Computed values

r2SCAN run on cubic AlNi [Pm-3m], self-supporting film (orientation (100), thickness 0.72 nm), 5 atomic planes, Al termination on each side, ordered H adsorption on the top surface at 6.1 atoms nm⁻², [011] transport at 300 K (remark: not checked against measurements; for the clean film: a slightly lower magnetic state may exist) finished: G_bal/G_bal,clean along the same crystal direction = 0.661
r2SCAN run on cubic Mo [Im-3m], self-supporting film (orientation (100), thickness 1.1 nm), slab of 7 atomic layers, ordered F adlayer (10.1 atoms/nm²) on the top surface, 300 K, transport along [011] (remark: not checked against measurements; its moments are unsure; a lower magnetic state may have been missed; for the clean film: magnetic here, unlike the bulk, perhaps spuriously; for the clean film: functionals differ widely on its moments) finished: G_bal/G_bal,clean along the same crystal direction = 0.903
r2SCAN run on cubic Ir [Fm-3m], self-supporting film (orientation (110), thickness 1.09 nm), slab of 8 atomic layers, ordered Cl adlayer (9.5 atoms/nm²) on the top surface, 300 K, transport along [1-10] (remark: not checked against measurements; magnetic here, unlike the bulk, perhaps spuriously; functionals differ widely on its moments; the adsorbed atoms are so close that they probably repel and overlap; for the clean film: a lower magnetic state may have been missed) finished: G_bal/G_bal,clean along the same crystal direction = 0.891
PBEsol on rescaled r²SCAN geometries run on cubic NiSi2 [Fm-3m], self-supporting film (orientation (111), thickness 0.62 nm), 6-atomic-layer slab, both surfaces Si-terminated, unrelaxed spacing of 0.78 Å to the subsurface Ni layer, ordered H adlayer (8 atoms/nm²) on the top surface, T = 300 K, transport along [10-1] (remark: not checked against measurements; for the clean film: a slightly lower magnetic state may exist) finished: G_bal/G_bal,clean along the same crystal direction = 0.925
PBEsol + non-self-consistent spin-orbit coupling on rescaled r²SCAN geometries run on hexagonal MoP [P-6m2], self-supporting film (orientation (0001), thickness 0.8 nm), 5 atomic planes, Mo termination on each side, ordered F adsorption on the top surface at 5.5 atoms nm⁻², [1-100] transport at 300 K (remark: not checked against measurements; for the clean film: functionals differ widely on its moments) finished: G_bal/G_bal,clean along the same crystal direction = 0.714
PBEsol on rescaled r²SCAN geometries run on cubic AlRu [Pm-3m], self-supporting film (orientation (110), thickness 1.9 nm), slab of 9 atomic layers, ordered N adlayer (7.9 atoms/nm²) on the top surface, 300 K, transport along [001] (remark: not checked against measurements; for the clean film: functionals differ widely on its moments) finished: G_bal/G_bal,clean along the same crystal direction = 0.859
PBEsol on rescaled r²SCAN geometries run on CoSi [P213], free-standing 0.66 nm thick (100) film, 12 atomic layers, both faces Co/Si-terminated and cut 0.87 Å above the next Co/Si layer, with 5.2 H atoms/nm² adsorbed in an ordered layer on the top face, 300 K, current along the more conductive in-plane <100> axis (remark: not checked against measurements; for the clean film: functionals differ widely on its moments) finished: G_bal/G_bal,clean along the same crystal direction = 1.02
r2SCAN run on cubic Al3Sc [Pm-3m], self-supporting film (orientation (111), thickness 0.71 nm), slab of 3 atomic layers, ordered H adlayer (3.5 atoms/nm²) on the top surface, 300 K, transport along [10-1] (remark: not checked against measurements; for the clean film: very sensitive to the Fermi level) finished: G_bal/G_bal,clean along the same crystal direction = 1.10
PBEsol on rescaled r²SCAN geometries run on Rh [Fm-3m], free-standing 1.1 nm thick (111) film, 5 atomic layers, with 8 Cl atoms/nm² adsorbed in an ordered layer on the top face, 300 K, current along [1-21] (remark: not checked against measurements; the adsorbed atoms are so close that they probably repel and overlap; for the clean film: functionals differ widely on its moments) finished: G_bal/G_bal,clean along the same crystal direction = 0.842
PBEsol on rescaled r²SCAN geometries run on tetragonal MoSi2 [I4/mmm], self-supporting film (orientation (001), thickness 0.78 nm), 6-atomic-layer slab, both surfaces Si-terminated, unrelaxed spacing of 1.29 Å to the subsurface Mo layer, ordered Cl adlayer (9.7 atoms/nm²) on the top surface, T = 300 K, transport along [110] (remark: not checked against measurements; the adsorbed atoms are so close that they probably repel and overlap; for the clean film: very sensitive to the Fermi level) finished: G_bal/G_bal,clean along the same crystal direction = 1.51
r2SCAN run on TiSi2 [Fddd], free-standing 1.07 nm thick (001) film, with a the shortest axis and c the longest, 5 atomic layers, with 5.1 H atoms/nm² adsorbed in an ordered layer on the top face, 300 K, current along [100] (remark: not checked against measurements; for the clean film: magnetic here, unlike the bulk, perhaps spuriously; for the clean film: functionals differ widely on its moments) finished: G_bal/G_bal,clean along the same crystal direction = 0.937